Computed values

Compound  Case  Functional  d(Si–Si) at the saddle point for the bond being cleaved [Å]  Magnitude of the imaginary vibrational wavenumber at the saddle point, slab kept rigid [cm⁻¹]  Total net Bader charge of the adsorbed species in the TS geometry [e]  E_ZPE(TS) − E_ZPE(IS) [eV]
reaction Si2H6* → 2 SiH3* on Si-terminated tetragonal MoSi2(112) precovered with 2.4 (CH3)3CN per nm²  in-plane cell area 1.65 nm²  rev-vdW-DF2  2.69  100  -0.23  -0.02